* BiFeNaO<sub>6</sub>Ti in R3: SevenNet-0 (machine-learned potential) incompressibility 91 GPa
* Ca3IrC4 in C2/m: PBEsol incompressibility 77 GPa